Simulation summary

## hydroxylated wurtzite ZnO(0001), with 5.6 bridging OH per nm², surface Zn atom (bonded to 3 O, and to S of the adsorbate; 1.3 Å below the adsorbate-free surface's top heavy atom) beside intact adsorbed EtSH, coverage 0.92 per nm²
PBEsol ΔSCF on r2SCAN+rVV10 geometries results
remark: its lab check passed, but had no case like this; the slab has an unscreened polarization field; the slab's own field lowers the top's lines by roughly 0.2 eV against the substrate's; at best metastable, as a reacted form is lower; a bond of the surface opens
Zn 2p3/2 core-level shift with respect to the substrate line: 0.37 eV